Computed values

Formula  Symmetry  System  Method  Remark  Result
m-HfO2  -  Sc–W defect pair (ScHf–WHf), charge 0, spin 1/2, about C1 symmetry, nucleus: O with 1 W at 1.92 Å and 2 Hf at 2.15 to 2.18 Å, 1.92 Å from the atom with the most spin  DD-PBE0 on HSE06 geometries  -  ¹⁷O isotropic hyperfine coupling constant 3.37 MHz; ¹⁷O anisotropic hfi parameter (A∥ − a)/2 -5.70 MHz; Voronoi atomic spin population ρ 0.031 electrons
reaction Ni(acac)2* → Ni(CH3C(O)CHC(CH2)O)(acac)* + H* on Ni/Si-terminated NiSi(111) precovered with 2.6 N(CH3)2 per nm²  -  1.54 nm² cell, acac: acetylacetonate  rev-vdW-DF2  this method missed its lab check on clean surfaces' barriers; a lower path, on which other bonds change too, may exist; only an estimate, as no saddle converged  transition-state energy referenced to the vapor-phase reactant 0.60 eV
gaseous TeCl(NHtBu)  -  name: (tert-butylamido)chlorotellurium  binary-encounter-Bethe (BEB) theory on G0W0 levels//ωB97X-D3(BJ)  not checked against measurements  electron-impact total ionization cross section (TICS) at 10 eV 0.625 Å²; electron-impact total ionization cross section (TICS) at 12 eV 1.63 Å²; electron-impact total ionization cross section (TICS) at 15 eV 4.43 Å²; electron-impact total ionization cross section (TICS) at 20 eV 9.74 Å²; electron-impact total ionization cross section (TICS) at 30 eV 17.0 Å²; electron-impact total ionization cross section (TICS) at 50 eV 22.3 Å²
cubic GaAs  -  Pd substituting for Ga (PdGa), charge -1, spin 1, about C3v symmetry, nucleus: Pd with 4 As at 2.44 to 2.46 Å, part of the defect and with the most spin  DD-PBE0 on HSE06 geometries  the ground state is unsure; sensitive to the k-mesh  Voronoi atomic spin population ρ 0.634 electrons
β-Si3N4(0001) (6.0 NH2/nm², 6.0 NH/nm²)  -  N atom (in a molecule with no bond to the surface; bonded to H, C and Si; one of 2 alike) of intact adsorbed SiH2(NHtBu)2, surface coverage 0.67 nm⁻²  PBEsol ΔSCF on r2SCAN+rVV10 geometries  not checked against measurements  core-level N 1s binding-energy shift (relative to N bonded to H, C and Si in gaseous SiH2(NHtBu)2) -1.40 eV
hydroxylated rutile SnO2(110), with 4.7 terminal OH and 4.7 bridging OH per nm²  -  ordered monolayer of the silanetriol C10H7F17O3Si (O-H* + R-Si(OH)3 → O-Si(OH)2R* + H2O, R = 1H,1H,2H,2H-perfluorodecyl), coverage 2.33 molecules nm⁻², 1 per surface cell  BEEF-vdW on rev-vdW-DF2 geometries  not checked against measurements; sensitive to the slab's thickness; the silanes aren't cross-linked  per-molecule reaction energy ΔEr (from the uncoated surface and gaseous reactant, ΔEr < 0 favorable) -1.04 eV
wurtzite GaN  -  Ca–F defect pair (Ca_Ga–F_i), charge -1, spin 1/2, about C1 symmetry, nucleus: N with 4 Ga at 1.94 to 1.96 Å, 2.72 Å from the atom with the most spin  HSE06  -  isotropic hyperfine parameter A_iso of ¹⁴N 13.2 MHz; dipolar hyperfine coupling T of ¹⁴N (A∥ = A_iso + 2T) 5.15 MHz; Voronoi atomic spin population ρ 0.095 electrons; s contribution to the site's PAW-sphere spin magnetisation 0.006 electrons; atomic p spin population ρp (PAW sphere) 0.069 electrons
C-type Sc2O3  -  Al–F defect pair (AlSc–FO), -1 charge state, on the 6-fold coordinated Sc site (Sc–O = 2.12 Å)  r2SCAN  such values missed their lab check  initial-state chemical shift of the oxygen 1s binding energy, referenced to the perfect lattice, for the atom with the higher value of 2 distinct kinds lying 3.4 Å from the centre of the defect -0.09 eV; O 1s EB(defective) − EB(pristine) in the initial-state picture for an atom 3.6 Å from the defect centre -0.06 eV; O 1s EB(defective) − EB(pristine) in the initial-state picture for an atom 4.6 Å from the defect centre -0.35 eV; O 1s EB(defective) − EB(pristine) in the initial-state picture for an atom 4.8 Å from the defect centre -0.34 eV
amorphous indium-zinc oxide (1:1 In:Zn)  -  O atom (bonded to 2 In and 2 Zn at 1.95 to 2.21 Å), defect-free, melt-quenched sample 7  r2SCAN with semicore states  such values missed their lab check; a learned potential made the glass  ¹⁷O quadrupolar coupling constant C_Q 3.04 MHz
alpha-Al2O3  R-3c  C–vacancy defect pair (CAl–VAl), charge state +3, C3 symmetry  RPBE at r2SCAN's lattice  the ground state's spin is unsure  average distance between the defect C atom and 3 neighboring O atoms 1.296 Å
amorphous gallium-zinc oxide (5:1 Ga:Zn)  -  Ga atom (bonded to 5 O; 3.93 Å from the defect) at an O vacancy (charge +2; the missing O was bonded to 3 Ga; nearest metals Ga at 1.8 Å, Ga at 2.4 Å, Ga at 2.6 Å, Ga at 2.9 Å and Ga at 3.3 Å)  r2SCAN  not checked against measurements; a learned potential made the glass; includes a lasting rearrangement of the glass; without the cell's charged background, about 0.2 eV higher per unit of positive charge; with the core hole its sign may differ  initial-state gallium 1s core-electron binding energy minus its mean value in the film without defects -0.14 eV; Ga 1s binding energy shift without final-state effects, relative to the same atom in the absence of the defect 0.14 eV
cubic diamond (C)  -  substitutional Sb atom (SbC), charge 0, spin 1/2, about C3v symmetry, nucleus: Sb with 7 C at 1.87 to 2.58 Å, part of the defect and with the most spin  HSE06  the cell is far too small for this state; the isotropic part lacks core polarization  A_iso(¹²¹Sb) 74.3 MHz; anisotropic HFCC A_dip(¹²¹Sb) (with A∥ = A_iso + 2A_dip) 55.9 MHz
O2(ads) on O-precovered Rh(211) with an O areal density of 7.5 × 10^14 cm⁻²  -  periodic surface cell of 1.07 square nanometres  rev-vdW-DF2  this method missed its lab check on clean surfaces; an adsorbed state may be short-lived  adsorption energy ΔE_ads (exothermic negative) -1.27 eV
AlN(10-10) fully covered with Al–NH2 and N–H groups (one adsorbate per top-layer Al or N)  -  band of the rock of NH2 bonded to Al and Hf (one mode per cell) at the reacting site after the step N-H* + HfCl4 → N-HfCl3* + HCl, slab model with a cell area of 0.9 nm²  PBEsol  the product may have lower forms; less sure, as it couples to atoms that were held  ν̃_harm 566 1/cm
bulk ZnTe (F-43m) in which 3.12% of the tellurium sites are occupied by iodine (impurity density 5.6×10²⁰ cm⁻³)  -  r2SCAN+rVV10-optimized lattice of the undoped material, ordered uncharged dopants  r2SCAN  not checked against measurements  SOC-induced change in EF − E_CBM (undoped host, rigid-band approximation, same electron concentration) -0.003 eV
ZrHfO4  Pc  Al–N defect pair (AlZr–NO), polar orthorhombic phase, Hf and Zr in alternate (001) planes, charge +3, spin 1/2, on the O site with 1 Hf and 2 Zr at a mean 2.11 Å, about C1 symmetry, nucleus: Hf with 7 O at 2.10 to 2.25 Å, 3.17 Å from the atom with the most spin  PBEsol on HSE06 geometries  the isotropic part lacks core polarization  ¹⁷⁷Hf Fermi contact hyperfine interaction 15.4 MHz; ¹⁷⁷Hf dipolar HFC A_dip (A∥ = A_iso + 2A_dip) 1.52 MHz
SiO2  -  Si knock-on, α-quartz type, 4-fold O coordination, 180 atoms per supercell, 0 K, a single 46.9 eV knock-on event about 3° off [0001], at 42° to the vector to a bonded atom, aimed 0.9 Å wide of the O atom 4.3 Å downrange  RPBE on r2SCAN geometries  not checked against measurements  trajectory maximum of E_pot − E_pot(perfect crystal) 32.52 eV
otherwise H-terminated Si(001)-2×1  -  band of the bend of SiH bonded to three Si (2 modes per cell) at the reacting site after the step Si2H6(g) → Si2H5* + H* (at the two atoms of one dimer (bare Si and bare Si)), slab model with a cell area of 2.4 nm²  r2SCAN+rVV10  not checked against measurements; the product may have lower forms  IIR per cell (E ⊥ surface) 0.5 km/mol
Si monovacancy near the interface between SiO2 and Si(111)  -  4.9 Å on the Si side of interface 1, site bonded to 4 Si atoms  TASK  one site in one model; shallow levels aren't counted; a nearby site is lower; a lower state of another sort isn't counted; the defect moves or rebonds away from this site  charge state of lowest formation energy with EF at the silicon valence band edge 0.00 e; q(EF = EC), Si -2 e
SiHI2 adsorbed on Ni-terminated δ-Ni2Si(100) (axes b < a < c) precovered with 15.3 Si per nm²  -  1.05 nm² cell  r2SCAN+rVV10//rev-vdW-DF2  the same calculation in rev-vdW-DF2 missed its lab check on clean surfaces  formation energy w.r.t. HI(g) + SiH4(g) + H2(g) -2.48 eV
cubic rocksalt (B1) GaN with lithium and phosphorus substituting 12.5% and 12.5% of the cations, respectively  -  stress-free, Ga36Li6P6N48 SQS supercell, one configuration  PBEsol  not checked against measurements  cell parameter a 4.200 Å
deprotonation of [Sn(C3H2O4)(OH)2(H2O)2] to [Sn(C3H2O4)(OH)3(H2O)]⁻ and H⁺ in aqueous solution  -  ligand, in any protonation state: malonate  LC-ωPBE-D3(BJ)/SMD//B3LYP-D4 with no outer waters and a literature proton hydration energy  the same calculation in ωB97M-V/SMD missed its lab check; the method's mean absolute error on like measurements is 4.1 log units  dissociation constant (pKa, 25 °C) 1.3
amorphous indium-gallium oxide (2:1 In:Ga)  -  O atom (neighbours Ga at 1.90 Å (which has 3 O), In at 2.19 Å (6 O), In at 2.30 Å (6 O), In at 2.34 Å (5 O); 2.59 Å from the defect) at an O vacancy holding one H (charge +1; as H on metal; the missing O was bonded to 2 In and 1 Ga; nearest metals Ga at 1.9 Å, In at 2.1 Å, In at 2.2 Å, In at 3.4 Å and In at 3.6 Å)  r2SCAN  not checked against measurements; a learned potential made the glass; without the cell's charged background, about 0.2 eV higher per unit of positive charge; with the core hole its sign may differ  initial-state oxygen 1s core-electron binding energy minus its mean value in the film without defects 0.73 eV; O 1s binding energy shift without final-state effects, relative to the same atom in the absence of the defect 0.38 eV
a-In2O3  -  In atom (bonded to 5 O and 1 H; to 5 O without the defect; 2.00 Å from the defect) at interstitial H (charge -1; as H on metal; nearest metals In at 1.8 Å, In at 2.0 Å, In at 3.1 Å, In at 3.2 Å and In at 3.2 Å)  r2SCAN  not checked against measurements; a learned potential made the glass; usually not the lowest form at this charge; without the cell's charged background, about 0.2 eV higher per unit of positive charge; with the core hole its sign may differ  initial-state indium 1s core-electron binding energy minus its mean value in the film without defects -0.09 eV; In 1s binding energy shift without final-state effects, relative to the same atom in the absence of the defect -0.24 eV